Calculated properties

According to HSE06 + SOC, holes in BeAs2 (space group P21/c, monoclinic) has a 600 K Seebeck coefficient when doped to 1e+18 carriers per cubic centimeter of 569 uV/K, a 600 K Seebeck coefficient when doped to 1e+19 carriers per cubic centimeter of 372 uV/K, a 600 K Seebeck coefficient when doped to 1e+20 carriers per cubic centimeter of 182 uV/K and a 600 K Seebeck coefficient when doped to 1e+21 carriers per cubic centimeter of 55 uV/K. At the HSE06 + SOC level, holes in rubidium hexachlorostannate(IV) (space group Fm-3m, cubic) shows a 600 K Seebeck coefficient when doped to 1e+18 carriers per cubic centimeter of 787 uV/K, a 600 K Seebeck coefficient when doped to 1e+19 carriers per cubic centimeter of 588 uV/K, a 600 K Seebeck coefficient when doped to 1e+20 carriers per cubic centimeter of 390 uV/K and a 600 K Seebeck coefficient when doped to 1e+21 carriers per cubic centimeter of 194 uV/K. At the r2SCAN + SOC level, electrons in Mg2Ir5AlB2 (space group P4/mbm, tetragonal) (remark: The undoped crystal's own electrons and holes change the coefficient by 10 μV/K or more up to 10²¹ per cm³ at 300 K, up to 10²¹ at 600 K and up to 10²¹ at 900 K, and the second set's often at heavier doping and lower temperature too. Those values, of which some even have their sign reversed, hang on the overlap, and on giving electrons and holes the same relaxation time. r2SCAN can close a real gap) shows a 600 K Seebeck coefficient when doped to 1e+18 carriers per cubic centimeter of 9 uV/K, a 600 K Seebeck coefficient when doped to 1e+19 carriers per cubic centimeter of 9 uV/K, a 600 K Seebeck coefficient when doped to 1e+20 carriers per cubic centimeter of 9 uV/K and a 600 K Seebeck coefficient when doped to 1e+21 carriers per cubic centimeter of 10 uV/K. According to HSE06 + SOC, electrons in cubic double perovskite Sr2MgTeO6 (space group Fm-3m) has a 600 K Seebeck coefficient when doped to 1e+18 carriers per cubic centimeter of -460 uV/K, a 600 K Seebeck coefficient when doped to 1e+19 carriers per cubic centimeter of -266 uV/K and a 600 K Seebeck coefficient when doped to 1e+20 carriers per cubic centimeter of -102 uV/K. According to HSE06 + SOC, holes in CsK2PdF5 (space group P4/mbm, tetragonal) (remark: The holes are so heavy that they may hop rather than move in bands, which the calculation assumes) has a 600 K Seebeck coefficient when doped to 1e+18 carriers per cubic centimeter of 839 uV/K, a 600 K Seebeck coefficient when doped to 1e+19 carriers per cubic centimeter of 641 uV/K, a 600 K Seebeck coefficient when doped to 1e+20 carriers per cubic centimeter of 442 uV/K and a 600 K Seebeck coefficient when doped to 1e+21 carriers per cubic centimeter of 242 uV/K. According to r2SCAN + SOC, electrons in Ag2GaBO4 (space group I-4, tetragonal) (remark: The undoped crystal's own electrons and holes change the coefficient by 10 μV/K or more up to 10¹⁸ per cm³ at 900 K, and the second set's often at heavier doping and lower temperature too. Those values hang on the gap, and on giving electrons and holes the same relaxation time. r2SCAN usually makes a gap too narrow. HSE06 gives these bands a gap of 2.03 eV) has a 600 K Seebeck coefficient when doped to 1e+18 carriers per cubic centimeter of -437 uV/K, a 600 K Seebeck coefficient when doped to 1e+19 carriers per cubic centimeter of -245 uV/K and a 600 K Seebeck coefficient when doped to 1e+20 carriers per cubic centimeter of -90 uV/K. At the HSE06 + SOC level, holes in perovskite calcium zirconium sulfide (space group Pnma, orthorhombic) shows a 600 K Seebeck coefficient when doped to 1e+18 carriers per cubic centimeter of 550 uV/K, a 600 K Seebeck coefficient when doped to 1e+19 carriers per cubic centimeter of 356 uV/K, a 600 K Seebeck coefficient when doped to 1e+20 carriers per cubic centimeter of 191 uV/K and a 600 K Seebeck coefficient when doped to 1e+21 carriers per cubic centimeter of 96 uV/K. According to HSE06 + SOC, electrons in SrSnF4 (space group P4/nmm, tetragonal) has a 600 K Seebeck coefficient when doped to 1e+18 carriers per cubic centimeter of -634 uV/K, a 600 K Seebeck coefficient when doped to 1e+19 carriers per cubic centimeter of -435 uV/K, a 600 K Seebeck coefficient when doped to 1e+20 carriers per cubic centimeter of -237 uV/K and a 600 K Seebeck coefficient when doped to 1e+21 carriers per cubic centimeter of -59 uV/K. According to HSE06 + SOC, electrons in titanium(IV) oxide (space group Pnma, orthorhombic) has a 600 K Seebeck coefficient when doped to 1e+18 carriers per cubic centimeter of -760 uV/K, a 600 K Seebeck coefficient when doped to 1e+19 carriers per cubic centimeter of -561 uV/K, a 600 K Seebeck coefficient when doped to 1e+20 carriers per cubic centimeter of -363 uV/K and a 600 K Seebeck coefficient when doped to 1e+21 carriers per cubic centimeter of -170 uV/K. At the r2SCAN + SOC level, holes in Bi4SnS7 (space group P-3m1, trigonal) (remark: The undoped crystal's own electrons and holes change the coefficient by 10 μV/K or more up to 10¹⁸ per cm³ at 300 K, up to 10²⁰ at 600 K and up to 10²⁰ at 900 K, and the second set's often at heavier doping and lower temperature too. Those values, of which some even have their sign reversed, hang on the gap, and on giving electrons and holes the same relaxation time. r2SCAN usually makes a gap too narrow. HSE06 gives these bands a gap of 0.50 eV) shows a 600 K Seebeck coefficient when doped to 1e+18 carriers per cubic centimeter of -133 uV/K, a 600 K Seebeck coefficient when doped to 1e+19 carriers per cubic centimeter of -44 uV/K, a 600 K Seebeck coefficient when doped to 1e+20 carriers per cubic centimeter of 301 uV/K and a 600 K Seebeck coefficient when doped to 1e+21 carriers per cubic centimeter of 143 uV/K. At the HSE06 + SOC level, holes in GeNb2O6 (space group C2/c) shows a 600 K Seebeck coefficient when doped to 1e+18 carriers per cubic centimeter of 691 uV/K, a 600 K Seebeck coefficient when doped to 1e+19 carriers per cubic centimeter of 493 uV/K, a 600 K Seebeck coefficient when doped to 1e+20 carriers per cubic centimeter of 296 uV/K and a 600 K Seebeck coefficient when doped to 1e+21 carriers per cubic centimeter of 110 uV/K. According to HSE06 + SOC, electrons in Ag2SnTeS2 (space group Imm2, orthorhombic) has a 600 K Seebeck coefficient when doped to 1e+18 carriers per cubic centimeter of -344 uV/K, a 600 K Seebeck coefficient when doped to 1e+19 carriers per cubic centimeter of -166 uV/K and a 600 K Seebeck coefficient when doped to 1e+20 carriers per cubic centimeter of -87 uV/K. At the HSE06 + SOC level, electrons in Sr5CaSe6 (space group C2/m, monoclinic) shows a 600 K Seebeck coefficient when doped to 1e+18 carriers per cubic centimeter of -575 uV/K, a 600 K Seebeck coefficient when doped to 1e+19 carriers per cubic centimeter of -378 uV/K, a 600 K Seebeck coefficient when doped to 1e+20 carriers per cubic centimeter of -190 uV/K and a 600 K Seebeck coefficient when doped to 1e+21 carriers per cubic centimeter of -53 uV/K. At the r2SCAN + SOC level, electrons in CuAl(SO4)2 (space group C2/m, monoclinic) shows a 600 K Seebeck coefficient when doped to 1e+18 carriers per cubic centimeter of -528 uV/K, a 600 K Seebeck coefficient when doped to 1e+19 carriers per cubic centimeter of -332 uV/K, a 600 K Seebeck coefficient when doped to 1e+20 carriers per cubic centimeter of -150 uV/K and a 600 K Seebeck coefficient when doped to 1e+21 carriers per cubic centimeter of -38 uV/K. According to r2SCAN + SOC, electrons in aluminum cesium sulfate (space group P-3m1, trigonal) has a 600 K Seebeck coefficient when doped to 1e+18 carriers per cubic centimeter of -498 uV/K, a 600 K Seebeck coefficient when doped to 1e+19 carriers per cubic centimeter of -302 uV/K and a 600 K Seebeck coefficient when doped to 1e+20 carriers per cubic centimeter of -127 uV/K. At the r2SCAN + SOC level, electrons in ordered Mg0.5Cd0.5Te (space group Pmc21, orthorhombic) shows a 600 K Seebeck coefficient when doped to 1e+18 carriers per cubic centimeter of -354 uV/K, a 600 K Seebeck coefficient when doped to 1e+19 carriers per cubic centimeter of -171 uV/K and a 600 K Seebeck coefficient when doped to 1e+20 carriers per cubic centimeter of -63 uV/K.